Relaxed structures from a DFT study of one Re atom on free-standing monolayer h-BN with a four-atom hole (one N and its three neighbours) whose 6 rim atoms each carry one H

They can include metastable forms and reference structures, such as a clean host or a free molecule. Learned potentials proposed many of the starting structures, and made any amorphous part.

A slab (B33H6N35Re, net moment 1 μB), relaxed in r2SCAN+rVV10:
75
Lattice="14.9964 0 0 -7.4982 12.9873 0 0 0 14" pbc="T T F"
H 1.295 1.991 5.309
N 1.283 2.425 6.226
H 1.984 0.096 6.256
H 13.61 1.375 6.469
B 2.531 2.966 6.817
N 3.761 2.179 6.963
B 0.068 2.947 6.968
N -1.217 2.187 7.056
B 3.755 0.749 7.174
B 5.01 2.894 7.229
N 2.517 4.354 7.199
H 7.957 11.273 7.172
N -5.03 12.966 7.158
N 0.02 4.364 7.306
B 1.259 5.074 7.334
N -6.189 10.75 7.341
N 4.973 0.016 7.412
B 6.243 0.726 7.447
N 6.251 2.165 7.384
N 5.011 4.332 7.351
B 3.76 5.059 7.381
B -4.994 11.492 7.401
B 7.509 2.88 7.514
B 12.525 2.86 7.477
B -1.226 5.042 7.506
B 6.258 5.046 7.529
N 1.252 6.501 7.518
N 7.482 -0.001 7.565
B 8.742 0.711 7.633
N 8.758 2.154 7.605
B 10.024 2.862 7.642
N -2.474 4.3 7.574
N 7.509 4.32 7.553
N 10.016 4.307 7.643
B 8.761 5.036 7.64
N -1.245 6.484 7.619
N 3.751 6.489 7.559
B -0.001 7.212 7.603
B 2.498 7.212 7.592
B 8.741 9.35 7.647
N -3.751 10.816 7.604
N -1.27 10.828 7.624
B -0.016 11.543 7.626
B -2.512 11.551 7.556
N 11.286 2.132 7.669
B 11.269 5.024 7.665
N 6.251 6.482 7.674
N 8.752 6.479 7.707
N 11.258 6.47 7.718
B -2.494 7.2 7.69
B 4.997 7.206 7.686
B 10.006 7.192 7.733
N -2.504 8.647 7.698
N 2.483 8.646 7.699
N 10 8.637 7.716
N -0.014 8.655 7.658
B -3.753 9.363 7.681
B -1.261 9.377 7.666
B 1.235 9.372 7.687
N 1.224 10.815 7.697
Re 0.646 1.06 7.819
B 7.498 7.209 7.751
N 4.982 8.636 7.841
N 7.49 8.655 7.843
B 3.727 9.356 7.829
B 2.473 11.528 7.799
N 2.479 12.973 7.767
B 11.237 0.691 7.903
N 3.699 10.788 7.925
B 6.224 9.357 8.035
B 4.92 11.492 8.222
N 4.88 12.916 8.274
N 6.124 10.736 8.397
H 13.263 0.391 8.468
H 6.937 11.262 8.691

A slab (B33H6N35Re, net moment 1 μB), relaxed in r2SCAN+rVV10:
75
Lattice="14.9964 0 0 -7.4982 12.9873 0 0 0 14" pbc="T T F"
H 1.338 2.115 5.25
H 2.114 0.123 6.232
N 1.263 2.434 6.213
H 13.619 1.371 6.545
B 0.06 2.982 6.929
N -1.2 2.206 7.092
N 3.753 2.162 7.1
B 2.444 2.882 7.059
H 7.942 11.263 7.229
N -5.017 12.978 7.178
B 3.78 0.746 7.255
B 4.995 2.884 7.333
N 0.003 4.385 7.304
N 2.487 4.322 7.376
B 1.253 5.071 7.432
N -6.194 10.757 7.378
B -4.997 11.499 7.43
N 4.989 0.005 7.48
B 6.253 0.723 7.519
N 6.25 2.16 7.459
B 12.528 2.872 7.502
N 4.997 4.32 7.464
B 3.732 5.03 7.509
B -1.236 5.056 7.525
N 8.761 2.153 7.649
B 7.506 2.876 7.573
N -2.481 4.309 7.59
N 7.502 4.316 7.611
B 6.244 5.037 7.607
N 1.245 6.5 7.621
N -3.755 10.82 7.637
B -2.507 11.547 7.609
N -0.006 12.983 7.632
B 8.751 0.71 7.686
N 11.293 2.136 7.692
B 10.025 2.863 7.674
N 10.011 4.308 7.674
B 8.753 5.033 7.681
B 11.26 5.029 7.689
N -1.254 6.493 7.67
N 3.738 6.473 7.661
N 6.243 6.476 7.74
N 8.746 6.478 7.743
N 11.25 6.474 7.746
B -2.502 7.205 7.733
B -0.005 7.213 7.678
B 2.492 7.204 7.697
N 9.994 8.64 7.743
N -2.51 8.652 7.747
N -0.015 8.656 7.737
B -3.758 9.367 7.717
B -1.262 9.377 7.731
B 8.736 9.35 7.681
N -1.266 10.825 7.69
B -0.011 11.541 7.696
B 4.985 7.192 7.763
B 7.49 7.203 7.796
B 9.998 7.194 7.762
N 2.481 8.642 7.793
B 1.236 9.37 7.771
N 1.229 10.814 7.771
N 2.491 12.974 7.81
B 11.25 0.694 7.922
Re 0.778 1.191 7.92
N 4.978 8.628 7.906
N 7.486 8.653 7.881
B 3.726 9.352 7.902
B 2.479 11.528 7.855
N 3.706 10.788 7.976
B 6.221 9.349 8.081
B 4.93 11.494 8.249
N 4.906 12.921 8.267
N 6.13 10.734 8.432
H 13.289 0.397 8.463
H 6.942 11.245 8.75

A slab (B33H6N35Re, net moment 1 μB), relaxed in r2SCAN+rVV10:
75
Lattice="14.9964 0 0 -7.4982 12.9873 0 0 0 14" pbc="T T F"
H 1.284 1.369 5.193
N 1.272 2.316 5.535
H 13.726 1.274 5.566
N -1.251 2.261 5.775
B 0.007 2.953 5.769
B 2.528 2.912 5.925
N 3.755 2.156 6.108
N 0.016 4.351 6.111
B 5.012 2.874 6.243
B 12.511 2.882 6.186
N 2.523 4.338 6.152
B 1.273 5.059 6.195
B 3.773 0.711 6.267
B 6.272 0.708 6.299
N 6.266 2.153 6.31
N -2.482 4.322 6.316
N 5.018 4.318 6.322
B 3.771 5.045 6.314
B -1.237 5.051 6.275
N 1.268 6.488 6.345
H 7.971 11.275 6.341
N -2.474 12.973 6.28
B 8.77 0.705 6.428
N 8.773 2.149 6.433
N 11.292 2.136 6.44
B 7.519 2.871 6.398
B 10.031 2.864 6.446
N -1.232 6.484 6.392
N 3.767 6.48 6.445
B 0.017 7.205 6.389
B 2.517 7.202 6.437
N 0.017 8.644 6.43
B -1.231 9.365 6.434
N -3.705 10.793 6.446
N -1.225 10.807 6.395
B -2.47 11.529 6.375
B 0.021 11.53 6.397
N -4.921 12.935 6.443
N 0.022 12.973 6.356
N 7.517 4.314 6.457
N 10.02 4.31 6.461
B 6.267 5.036 6.458
B 8.767 5.035 6.509
B 11.267 5.036 6.45
N -3.729 6.476 6.524
B -2.481 7.199 6.473
N -2.477 8.638 6.477
N 2.51 8.639 6.521
B -3.725 9.355 6.512
B 1.265 9.364 6.472
N -6.167 10.776 6.497
N 1.264 10.806 6.467
B -4.947 11.51 6.464
N 2.514 12.97 6.545
N 6.265 6.476 6.592
N 8.763 6.478 6.6
B 5.012 7.196 6.585
B 10.017 7.196 6.597
N -4.977 8.636 6.619
B 2.506 11.525 6.582
H 1.726 0.434 6.677
B 11.26 0.702 6.681
B 7.512 7.205 6.677
N 5 8.629 6.734
B 3.751 9.353 6.674
B 8.765 9.358 6.658
N 3.735 10.792 6.742
N 7.506 8.65 6.819
B 6.235 9.34 6.983
B 4.941 11.498 7.087
N 4.917 12.932 7.078
H 13.243 0.445 7.374
N 6.117 10.724 7.363
H 6.914 11.187 7.767
Re 0.289 2.222 8.807

A slab (B33H6N35Re, net moment 1 μB), relaxed in r2SCAN+rVV10:
75
Lattice="14.9964 0 0 -7.4982 12.9873 0 0 0 14" pbc="T T F"
H 13.513 1.929 5.136
H 1.275 1.511 5.759
N -1.346 2.342 6.06
N 1.172 2.24 6.45
B -0.082 2.969 6.578
H 7.99 11.228 6.689
B 2.461 2.868 6.849
B 12.462 2.882 6.832
N 3.699 2.124 6.939
N -6.175 10.715 6.935
B 3.735 0.666 6.984
N 11.237 2.129 7.003
N -0.036 4.354 6.971
B -4.958 11.452 7.005
N -4.947 12.869 6.957
H 1.644 0.318 7.081
B 6.239 0.684 7.12
N 6.22 2.13 7.118
B 4.961 2.845 7.076
B 9.983 2.852 7.12
N 2.465 4.293 7.074
N 12.48 4.302 7.108
B -1.275 5.046 7.133
B 1.219 5.035 7.113
N -2.501 12.945 7.07
B 8.743 0.692 7.207
N 8.731 2.134 7.167
B 7.474 2.851 7.171
N 4.968 4.289 7.167
N 7.474 4.293 7.221
N 9.978 4.294 7.192
B 3.721 5.013 7.194
B 11.23 5.013 7.24
B 8.742 9.324 7.24
N -3.719 10.753 7.155
B -2.491 11.5 7.167
N -0.005 12.956 7.194
B 11.256 0.704 7.285
B 6.223 5.013 7.252
B 8.726 5.015 7.256
N -1.264 6.47 7.306
N 1.236 6.468 7.281
N 3.728 6.454 7.307
N 8.727 6.456 7.335
N 11.235 6.45 7.349
B -2.512 7.179 7.35
B -0.012 7.189 7.323
B 2.485 7.188 7.337
N -2.499 8.615 7.347
N 9.995 8.607 7.329
B -3.746 9.324 7.276
B -1.253 9.346 7.33
N -1.244 10.787 7.267
N 1.249 10.798 7.343
B 0 11.514 7.267
N 2.501 12.968 7.292
N 6.227 6.455 7.355
B 4.977 7.178 7.377
B 7.478 7.184 7.383
B 9.985 7.17 7.357
N -0.004 8.63 7.362
N 2.491 8.632 7.402
N 7.481 8.632 7.438
B 1.245 9.355 7.374
B 2.497 11.525 7.372
Re 14.218 1.041 7.515
N 4.978 8.619 7.479
B 3.739 9.359 7.466
N 3.743 10.81 7.477
N 12.511 0.024 7.57
B 6.224 9.338 7.613
B 4.983 11.547 7.664
N 6.148 10.746 7.907
H 7.007 11.202 8.169
H -0.251 1.827 8.864

A slab (B33H6N35Re, net moment 3 μB), relaxed in r2SCAN+rVV10:
75
Lattice="14.9964 0 0 -7.4982 12.9873 0 0 0 14" pbc="T T F"
H 1.271 1.365 5.192
N 1.259 2.311 5.536
H 13.713 1.27 5.566
N -1.264 2.257 5.774
B -0.006 2.948 5.769
B 2.515 2.907 5.925
N 3.742 2.151 6.107
N 0.003 4.347 6.111
B 4.999 2.87 6.242
B 12.498 2.878 6.186
N 2.51 4.333 6.153
B 1.26 5.055 6.195
B 3.76 0.707 6.265
B 6.259 0.704 6.299
N 6.253 2.149 6.31
N 5.005 4.314 6.322
N 12.502 4.317 6.316
B -1.25 5.047 6.275
B 3.758 5.04 6.315
N 1.256 6.484 6.345
H 7.958 11.27 6.339
N -2.486 12.969 6.278
B 8.757 0.701 6.428
N 8.76 2.145 6.433
N 11.279 2.132 6.44
B 7.506 2.867 6.397
B 10.018 2.859 6.445
B 11.254 5.032 6.45
N -1.245 6.48 6.392
N 3.754 6.476 6.446
B 0.004 7.201 6.39
B 2.504 7.198 6.438
N 0.004 8.64 6.43
B -1.244 9.361 6.433
N -3.718 10.788 6.444
N -1.238 10.803 6.394
B -2.483 11.524 6.373
B 0.008 11.526 6.397
N -4.934 12.931 6.441
N 0.01 12.969 6.355
N 7.504 4.31 6.456
N 10.007 4.306 6.46
B 6.254 5.032 6.457
B 8.754 5.03 6.508
N 11.254 6.471 6.523
B -2.494 7.195 6.472
N -2.49 8.634 6.476
N 2.497 8.634 6.521
B -3.738 9.351 6.51
B 1.252 9.36 6.472
N -6.18 10.772 6.495
N 1.251 10.802 6.467
B -4.96 11.505 6.462
N 2.501 12.965 6.545
N 6.252 6.472 6.592
N 8.75 6.474 6.599
B 4.999 7.192 6.585
B 10.004 7.192 6.596
N 10.007 8.632 6.617
B 2.494 11.521 6.582
H 1.714 0.429 6.675
B 11.247 0.697 6.681
B 7.499 7.2 6.676
N 4.987 8.624 6.734
B 3.738 9.349 6.674
B 8.752 9.353 6.657
N 3.722 10.787 6.742
N 7.493 8.646 6.818
B 6.222 9.336 6.983
B 4.929 11.494 7.087
N 4.904 12.928 7.078
H 13.23 0.441 7.374
N 6.104 10.72 7.362
H 6.901 11.183 7.766
Re 0.279 2.223 8.808
